Simulation summary

A surface Ru atom (bonded to 9 Ru, and to N of the adsorbate; 0.1 Å above the adsorbate-free surface's top heavy atom; one of 3 alike) beside intact adsorbed SiH(NMe2)3 on clean (0001) surface of ruthenium (areal coverage of 0.99 per square nanometer) was studied in r2SCAN ΔSCF on r2SCAN+rVV10 geometries (remark: its lab check passed, but had no case like this; at best metastable, as a reacted form is lower), where its core-level Ru 3d5/2 binding energy (from the Fermi level, calibrated to one measured line) equals 279.82 eV, its core-level Ru 3d5/2 binding-energy shift (relative to the substrate's own line) equals -0.18 eV, its initial-state part of the Ru 3d5/2 shift (relative to the substrate's own line) equals -0.15 eV and its final-state (screening) part of the Ru 3d5/2 shift (relative to the substrate's own line) equals -0.03 eV.